DFT results

r²SCAN on HSE06 geometries run on 4H-silicon carbide (P6_3mc, no. 186), V_Si-N_C associate, 4H polytype, charge -2, spin 1/2, on the hexagonal site of C and the quasi-cubic site of Si, about C1 symmetry, nucleus: N with 3 Si at 1.76 to 1.77 Å, part of the defect, 3.49 Å from the atom with the most spin (remark: in a test radical the isotropic part was over 25% off the all-electron value) finished: a_iso(¹⁴N) = 0.31 MHz, ¹⁴N dipolar HFCC A_dip (A∥ = A_iso + 2A_dip) = 0.43 MHz
r²SCAN+rVV10 run on free-standing puckered GeSe ML with Sb at one Ge site (remark: not checked against measurements) finished: formation energy when neutral (from solid Sb and diamond-structure Ge) = 0.90 eV
harmonic transition-state theory on rev-vdW-DF2 run on elementary reaction Si3H8* → SiH3SiH2SiH2* + H* on Si-terminated MoSi2(112) (tetragonal phase) at a preadsorbed Si coverage of 16.9 nm⁻², lateral cell area: 1.24 nm² (remark: this method missed its lab check on clean surfaces' barriers; the layer has a lower arrangement that the search missed; the surface itself rearranges; counts from the reactant's rearranged layer) finished: log10 of the probability of reaction per surface impingement from the gas at 300 °C = -3.8
HSE06 hybrid DFT run on tetragonal (P42/nmc) Hf0.5Zr0.5O2 with La on 6.25% of the cation sites, Al on 6.25% of the cation sites and compensating vacancies on 3.12% of the O sites, stress-free, one quasi-random Hf14Zr14La2Al2O62 cell (remark: not checked against measurements; the tetragonal cell is distorted, and is tetragonal only on average) finished: calculated band gap E_g (counting any defect levels) = 5.6 eV
DD-PBE0 on HSE06 geometries run on diamond cubic silicon, Ta_i defect, charge +2, spin 3/2, about Td symmetry, nucleus: Si with 4 Si at 2.35 to 2.36 Å, 9.73 Å from the atom with the most spin, mean of 12 alike (remark: sensitive to the k-mesh) finished: Voronoi spin population of the atom = 0.004 electrons
ωB97M-V//ωB97X-D3(BJ) run on the gas-phase abstraction CoCl2 + H → CoCl + HCl finished: Eckart tunnelling factor κ at 100 °C for the highest TS = 1, Eckart tunnelling factor κ at 200 °C for the highest TS = 1, Eckart tunnelling factor κ at 300 °C for the highest TS = 1, Eckart tunnelling factor κ at 400 °C for the highest TS = 1
r2SCAN meta-GGA run on InGaZnO4 in a low-density amorphous state at 5.24 g/cm³, In atom (bonded to 6 O; 2.55 Å from the defect) at an O vacancy holding two H (charge +2; as one H on metal and a hydroxyl; the missing O was bonded to 1 In, 1 Ga and 1 Zn; nearest metals Ga at 1.6 Å, Zn at 2.0 Å, Zn at 3.0 Å, In at 3.0 Å and In at 3.6 Å) (remark: not checked against measurements; a learned potential made the glass; without the cell's charged background, about 0.2 eV higher per unit of positive charge; with the core hole its sign may differ) finished: initial-state chemical shift of the In 1s binding energy from its mean in the defect-free film = 0.09 eV, initial-state chemical shift of the In 1s XPS binding energy from the same atom's defect-free value = 0.32 eV
transition-state theory on rev-vdW-DF2//r²SCAN+rVV10 run on bare W(110), reaction HfCp(NMe2)3 → C11H22HfN3* + H* (by C-H scission; HfCp(NMe2)3 = (cyclopentadienyl)tris(dimethylamido)hafnium) at a full inhibitor layer of 3-hexyne (bound by hexyne → C6H9* + ½ H2; 3.4 per nm²), 1.48 nm² cell, gas at 10 Pa (remark: not checked against measurements; a product has no bond to the surface, and might desorb; with estimated vibrations) finished: base-10 logarithm of the reverse rate coefficient in s⁻¹ at 250 °C = -2.6
LAK on r²SCAN geometries run on amorphous-phase Ga2O3, Ga atom (bonded to 4 O; 3.86 Å from the defect) at an O vacancy (charge 0; the missing O was bonded to 3 Ga; nearest metals Ga at 1.1 Å, Ga at 1.7 Å, Ga at 2.6 Å, Ga at 3.1 Å and Ga at 3.5 Å) (remark: such values missed their lab check; a learned potential made the glass) finished: ⁷¹Ga NMR quadrupolar coupling parameter C_Q = -13.4 MHz
HSE06 (relaxed in HSE06) run on an O vacancy holding one H in amorphous In-Ga oxide (In:Ga = 3:1), mean over sites (remark: a learned potential made the glass; not checked against measurements; in r2SCAN it would probably ionise first at some sites) finished: easiest single-hop barrier for conversion of metal-bound hydrogen to hydroxyl, charge state +1 = 1.21 eV, minimum single-hop migration barrier of H among metal sites, q = +1 = 1.59 eV
ωB97M-V/SMD//B3LYP-D4 run on aqueous cleavage of the Si-O bond of Si(OH)-O at a bridgehead of the cage Si(OSiH2O)3SiH (a cluster model of SiO2) by F⁻, 3 additional explicit water molecules, 1 M etchant, associative mechanism (remark: this method missed its lab check; the change with temperature is unreliable) finished: Gibbs free energy of activation ΔG‡ at 80 °C for the greatest climb from the reactants or any previously reached minimum = 68.2 kJ mol⁻¹, lg(k/s⁻¹) per bond from Eyring theory at 80 °C and c(etchant) = 1 mol/L = 2.8
r²SCAN on r²SCAN+rVV10 geometries run on a free-standing (100) film of 12 cation layers cut from antipolar orthorhombic (Pbca) HfO2, indexed on a 10.0 × 5.2 × 5.0 Å cell, bare (remark: not checked against measurements) finished: surface energy γ (mean of both faces) = 2.1 J/m2, energy measured from that of the bulk P21/c monoclinic structure = 333.0 meV per cation, total energy of the corresponding bulk phase relative to the bulk m-phase (P21/c) = 44.1 meV per cation, absolute vacuum-level difference between the two surfaces = 0.00 eV
ωB97M-V/SMD//B3LYP-D4 run on aqueous-phase reaction between HF and Si(NH2)4 forming NH3 and SiF(NH2)3, un-ionized molecules at 1 M in pure water, without explicit solvation (remark: checked against only a few measurements; the continuum hydrates HF too weakly) finished: ΔG at 25 °C = -97.4 kJ mol⁻¹, electronic energy change of the reaction = -91.0 kJ mol⁻¹
DD-r²SCAN run on beta-Si3N4 (P63/m), Ag on Si's site, in its lowest form at each charge (remark: not checked against measurements) finished: relaxation volume at charge -1, Fermi level at the top of the valence band = 12.5 Å^3, relaxation volume in charge state -1 with the Fermi level at the conduction band minimum = 10.2 Å^3
rev-vdW-DF2 run on SiCl2(ads) → SiCl(ads) + Cl(ads) on C54-TiSi2(131) (Si/Ti termination, a < b < c) (remark: this method missed its lab check) finished: E_TS − E_IS, with the adsorbed reactant as initial state = 0.01 eV, TS energy vs. gas-phase reactant = -3.41 eV
CCSD(T)//ωB97X-D3(BJ) run on gas-phase dissociation AlMe3(C2H4) → AlMe3 + C2H4 (remark: not checked against measurements) finished: D_0 = 0.28 eV
rev-vdW-DF2 run on 3-atom Ir cluster on α-cristobalite SiO2(101) with 4.9 F per 100 Å², unreacted with the surface (remark: the same calculation in r2SCAN+rVV10 missed its lab check; rests on an intact structure that is metastable against reacting with the surface) finished: energy of the heaped or upright form less the flat-lying form = -0.47 eV
DD-PBE0 on r²SCAN geometries run on interstitial Na in amorphous WO3, E_F = (E_VBM + E_CBM)/2 (remark: not checked against measurements; a learned potential made the glass) finished: q of the most stable charge state = 1 e
DFT (PBEsol) run on Ruddlesden–Popper (RP) compound Ba2HfO4, -2% biaxially strained (001) film, I4/mmm structure, axes as in the high-symmetry RP parent cell, a ≤ b (remark: the same calculation in PBEsol on the r2SCAN+rVV10 structure missed its lab check) finished: optical dielectric constant along the a axis = 4.45, bb component of the electronic dielectric tensor = 4.45, high-frequency relative permittivity parallel to the c axis = 4.52
a collision-limit estimate on ωB97M(2)//PBE0-D3(BJ) run on gas-phase reaction Ti(NMe2)3(dmp) → Ti(NMe2)3 + dmp, dmp: 3-dimethylaminopropyl (remark: not checked against measurements) finished: common logarithm of an upper bound on the high-pressure-limit rate constant in s⁻¹ at 200 °C = -9.8, common logarithm of an upper bound on the high-pressure-limit rate constant in s⁻¹ at 300 °C = -4.3, common logarithm of an upper bound on the high-pressure-limit rate constant in s⁻¹ at 400 °C = -0.4
DFT (PBEsol) run on Hf0.5Zr0.5O2, antipolar o-phase (Pbca), Nb on 12.5% and compensating vacancies on 3.12% of cation sites, no applied stress, one SQS realization with cell contents Zr14Hf13Nb4O64 (remark: not checked against measurements) finished: calculated band gap E_g (counting any defect levels) = 2.9 eV
scalar-relativistic LDA run on an isolated pair of neutral As and Ta atoms, lowest electronic state found, relative to the separate atoms (remark: not checked against measurements) finished: interatomic potential at 0.35 Å = 8296.0 eV, interatomic potential at 0.4 Å = 5620.3 eV, interatomic potential at 0.45 Å = 3944.9 eV, interatomic potential at 0.5 Å = 2835.7 eV, interatomic potential at 0.6 Å = 1495.3 eV, interatomic potential at 0.7 Å = 819.0 eV
DFT (PBEsol) run on single Co adatom on monolayer WS2 (remark: the same calculation in r2SCAN+rVV10 missed its lab check on barriers) finished: E_a for hopping along the fast-diffusion direction = 0.992 eV
r2SCAN meta-GGA run on amorphous In-Ga-Zn-O (In:Ga:Zn = 5:1:3), O atom (bonded to 2 In, 1 Ga and 1 Zn; 2.82 Å from the defect) at an O vacancy holding two H (charge +2; as one H on metal and a hydroxyl; the missing O was bonded to 2 In and 1 Zn; nearest metals In at 2.0 Å, In at 2.1 Å, Zn at 2.3 Å, In at 3.2 Å and Zn at 3.3 Å) (remark: such values missed their lab check; a learned potential made the glass) finished: electric quadrupole coupling constant C_Q of the O-17 nucleus = 2.89 MHz, electric field gradient asymmetry parameter = 0.18
optB88-vdW//rev-vdW-DF2 run on elementary step H2O* + * → OH* + H* on Rh(211) (remark: not checked against measurements) finished: surface reaction energy ΔE, each adsorbate in its own cell = -0.49 eV
r²SCAN+rVV10 run on clean Si(001)-2×1 at an in-plane strain of −3.0%, reaction Al (second layer) + Si (top layer) → Al (top layer) + Si (second layer) (direct exchange between the top two layers; the two bonded atoms swap places directly, with no adatom or vacancy to help), lateral cell area of 2.22 nm² (remark: not checked against measurements; its electronic state is in doubt; the reference surface relaxed to a lower form) finished: E_a = 1.14 eV, backward barrier from an intermediate = 1.58 eV
r²SCAN+rVV10 run on aluminum- and fluorine-doped tetragonal ZrO2 (space group P42/nmc) with Al on 12.5% of the cation sites and F on 6.25% of the anion sites, no applied stress, one SQS realization with cell contents Zr28Al4O60F4 finished: average Bader charge of Al = 2.60 e, average Bader charge of Zr = 2.69 e, average Bader charge of O = -1.37 e, average Bader charge of F = -0.86 e
LAK on r²SCAN geometries run on amorphous In-Ga-Zn oxide (In:Ga:Zn = 1:3:6), In atom (bonded to 5 O; 2.68 Å from the defect) at interstitial H (charge +1; as a hydroxyl; nearest metals Zn at 2.5 Å, Zn at 2.5 Å, In at 2.7 Å, Ga at 2.9 Å and Zn at 3.0 Å) (remark: such values missed their lab check, which had only other elements; a learned potential made the glass; the structure isn't a minimum in HSE06) finished: C_Q(¹¹⁵In) = 161 MHz
optB88-vdW//rev-vdW-DF2 run on reaction Al(CH3CH(CH2)CH3)2(EtCp)* → Al(CH3CH(CH2)CH3)2* + (EtCp)* on Al-terminated RuAl(100) (remark: this method puts whole depositions too far uphill) finished: surface reaction energy ΔE, each adsorbate in its own cell = 0.09 eV
scalar-relativistic PBE0 run on an isolated pair of neutral Sb and Lu atoms, lowest electronic state found, relative to the separate atoms (remark: not checked against measurements) finished: interatomic potential at 0.9 Å = 432.4 eV, interatomic potential at 1 Å = 275.2 eV, interatomic potential at 1.1 Å = 180.3 eV, interatomic potential at 1.2 Å = 119.6 eV, interatomic potential at 1.3 Å = 79.67 eV, interatomic potential at 1.4 Å = 53.03 eV
r2SCAN meta-GGA run on S in place of Co at the Σ = 5 (310) symmetric tilt grain boundary (tilt axis [001]) in fluorite CoSi2, 0.89 nm² per solute atom (remark: not checked against measurements; a lower, rearranged form isn't counted; the host has moments that may be an artifact; the fracture surfaces are metastable) finished: Rice-Wang change in work of separation per solute atom, solute left in its as-cleaved position (negative if embrittling) = -3.20 eV, change in ideal work of separation per area, solute remaining where cleavage leaves it = -0.57 J/m2, segregation energy at the free surface without solute redistribution after cleavage, zero at a substitutional site in bulk CoSi2 (negative = segregates) = -3.68 eV
rev-vdW-DF2//r²SCAN+rVV10 run on MgCl2 surface with (10-14) orientation, reaction Mg* + 2 Cl* + THF(g) → Mg vacancy + MgCl2(THF)(g) at a top Mg atom (originally bonded to 5 Cl), A = 1.56 nm² per surface cell (remark: not checked against measurements) finished: total reaction energy per atom removed = 1.84 eV